B2GP-PLYP-D3(BJ)//ωB97X-D3(BJ) run on gas-phase dissociative electron attachment e⁻ + MoCl(OEt) → Mo(OEt) + Cl⁻ (remark: not checked against measurements) finished: thermodynamic threshold (T = 0 K) = 0.88 eV
TASK run on a Si vacancy near the interface of pseudomorphic Si0.75Ge0.25 on Si(001), 2.0 Å into the Si from interface 1, at a site bonded to 4 Si (remark: one site in one model; a nearby site is lower; a lower state of another sort isn't counted; the same calculation in HSE06 missed its lab check) finished: effective correlation energy U_eff at charge state +1 = 0.05 eV, effective correlation energy U_eff at charge state 0 = 0.64 eV, effective correlation energy U_eff at charge state -1 = 0.05 eV